Calculated properties

With DFT-HSE06, we obtain for the rhombohedral SrCoGe2(11-20) surface (space group #166) (film 8.0 angstroms in thickness) (remark: doubtful) a magnetization M of 0.39 Bohr magnetons per atom. Calculations on the monoclinic CoPt2Ni4(110) surface (space group #12) (film 10.0 angstroms in thickness) with DFT-PBEsol yield a magnetization M of 0.77 Bohr magnetons per atom. Calculations on cubic ErTl (space group #221) with HLE17 yield a magnetization M of 1.16 Bohr magnetons per atom. With EV93, we obtain for the (100) surface of CaVAs2O8 (space group C2/m) (8.0 Å film) a magnetization M of 0.08 Bohr magnetons per atom. With DFT-HSE06, we obtain for CoPtF6 (space group R-3) a magnetization M of 0.38 Bohr magnetons per atom. With DFT-r2SCAN, we obtain for the (110) surface of Co2Ni3 (space group I4/mmm) (3.4 Å film) a magnetization M of 1.24 Bohr magnetons per atom. Calculations on the B20 CrGe(001) surface (space group #198) (film 4.7 angstroms in thickness) with DFT-PBEsol yield a magnetization M of 0.00 Bohr magnetons per atom. With AM05, we obtain for the monoclinic Cs2K2OsO4(010) surface (space group #12) (film 6.4 angstroms in thickness) a magnetization M of 0.22 Bohr magnetons per atom. With TM, we obtain for Ni2SiO4 spinel a magnetization M of 0.00 Bohr magnetons per atom. Calculations on the (001) surface of Ti6CoCu5 (space group C2/m) (6.3 Å film) with DFT-PBEsol yield a magnetization M of 0.31 Bohr magnetons per atom. With DFT-PBEsol, we obtain for tetragonal Sc5CoNi4 (space group #123) a magnetization M of 0.03 Bohr magnetons per atom. With DFT-r2SCAN, we obtain for Ti5Mn4Cu (space group P4/mmm) (remark: doubtful) a magnetization M of 0.28 Bohr magnetons per atom. Calculations on monoclinic RhCo3Ni2 (space group #6) with DFT-HSE06 yield a magnetization M of 1.46 Bohr magnetons per atom. With DFT-HSE06, we obtain for tetragonal ErAu4 (space group #87) a magnetization M of 0.51 Bohr magnetons per atom. Calculations on the monoclinic Fe2Pt4Ni3(110) surface (space group #12) (film 10.2 angstroms in thickness) with DFT-PBEsol yield a magnetization M of 1.05 Bohr magnetons per atom. With DFT (LDA), we obtain for MnNi3 (space group I4/mmm) (remark: not the ground state) a magnetization M of 0.74 Bohr magnetons per atom. Measurements on MnNi3 (Cu3Au(L1_2) type, ordered, Pm-3m) find a saturation moment per atom of 1.1 μB (extrapolated to 0 K, highest reported value). Calculations on the tetragonal GdFe2B2(100) surface (space group #139) (film 7.2 angstroms in thickness) with DFT-HSE06 yield a magnetization M of 2.20 Bohr magnetons per atom. With DFT-r2SCAN, we obtain for cubic Fe3AuN (space group #221) a magnetization M of 1.62 Bohr magnetons per atom. With HISS, we obtain for the tetragonal Co3PdNi2(101) surface (space group #123) (film 9.8 angstroms in thickness) a magnetization M of 1.36 Bohr magnetons per atom. Calculations on the orthorhombic TlFeBr4(001) surface (space group #52) (film 10.1 angstroms in thickness) with DFT-PBEsol (remark: not the ground state) yield a magnetization M of 0.83 Bohr magnetons per atom. Calculations on the orthorhombic CaVO3(100) surface (film 10.6 angstroms in thickness) with DFT (LDA) yield a magnetization M of 0.13 Bohr magnetons per atom. With DFT-PBEsol, we obtain for tetragonal Sc2CoIn (space group #123) a magnetization M of 0.12 Bohr magnetons per atom. Calculations on orthorhombic USi (space group #62) with DFT-HSE06 yield a magnetization M of 1.05 Bohr magnetons per atom. Calculations on Mn2CoNi (space group I-4m2) with DFT-PBEsol (remark: doubtful) yield a magnetization M of 0.32 Bohr magnetons per atom. Calculations on tetragonal Fe5Al4Si (space group #123) with rMS-RPBEl yield a magnetization M of 0.27 Bohr magnetons per atom. With DFT-HSE06, we obtain for an ultrathin sheet of trigonal Mn2NiO8 (space group #147) (2 ML) a magnetization M of 0.18 Bohr magnetons per atom. With DFT-PBEsol, we obtain for the monoclinic Ca3Co4Ga2(010) surface (space group #12) (film 6.1 angstroms in thickness) a magnetization M of 0.41 Bohr magnetons per atom. With DFT-r2SCAN, we obtain for monoclinic RbCr5S8 (space group #12) a magnetization M of 1.07 Bohr magnetons per atom. Calculations on monoclinic KMnCl3 (space group #11) with EV93 (remark: not the ground state) yield a magnetization M of 1.00 Bohr magnetons per atom. With r²SCAN+rVV10, we obtain for tetragonal Cr8Co (space group #139) a magnetization M of 0.36 Bohr magnetons per atom. With DFT-r2SCAN, we obtain for the tetragonal CoPt2(110) surface (space group #141) (film 5.4 angstroms in thickness) a magnetization M of 1.02 Bohr magnetons per atom. With DFT-r2SCAN, we obtain for a (10-10)-oriented slab of Hf6CuTe2 (around 13 Å in thickness, indices relative to the ordered structure's axes, outermost Hf exchanged for Zr) a magnetization M of 0.22 Bohr magnetons per atom.